{"formula": "N_O accompanied by added F near the interface of an a-SiO₂ layer on a-InGaZnO₄ (model #2)", "case": "3.5 Å into the amorphous InGaZnO4 from interface 1", "xc": "DFT-r2SCAN", "remark": "one site in one model; one charge is only metastable; the glass itself may hold the carrier; includes a wider rearrangement of the stack; the same calculation in HSE06 missed its lab check", "thermodynamic transition level ε(+1/0) relative to the valence band maximum of amorphous InGaZnO₄ [eV]": 1.72, "thermodynamic transition level ε(0/-1) relative to the valence band maximum of amorphous InGaZnO₄ [eV]": 1.61}
{"formula": "O vacancy in the vicinity of the a-InGaZnO₄/a-Al₂O₃ interface", "case": "2.0 Å into the amorphous Al2O3 from interface 1", "xc": "TASK", "remark": "one site in one model; a lower structure may be missing; the same calculation in HSE06 missed its lab check", "thermodynamic transition level ε(+2/0) relative to the valence band maximum of amorphous InGaZnO₄ [eV]": 2.13}